Computed values

compound & space group & method & remark & highest zone-center phonon frequency [cm⁻¹] \\
\hline
hexagonal Zr4HgC2Bi & P-6m2 & MACE-MPA-0 (machine-learned potential) & without LO-TO splitting & 445 \\
CaLu2TiP4 & P2/m & MACE-MPA-0 (machine-learned potential) & without LO-TO splitting & 335 \\
TaNbW6 & Cmmm & PET-OMat-S (machine-learned potential) & without LO-TO splitting & 254 \\
Sr3RuO6 & R-3 & SevenNet-l3i5 (machine-learned potential) & without LO-TO splitting & 641 \\